Calculated properties

crystal; space group; system; method; result
triclinic ordered MgSi₀.₅Ge₀.₅PAs; P1; P1 order with 50% unlike pairs; HSE06; calculated E_gap 1.89 eV
cubic Hf₄BP₃; Pm3̄m; at 3 GPa; HSE12s; calculated E_gap 0.00 eV
orthorhombic Ta₁₂RhAuSb₂; Pmm2; +1.6% biaxial strain in the (001) plane; r2SCAN; atomic volume 18.3 A^3/atom
rhombohedral Al₅B₂P₂As₅; R3m; +3% biaxial strain in the (0001) plane; r2SCAN; atomic volume 20.5 A^3/atom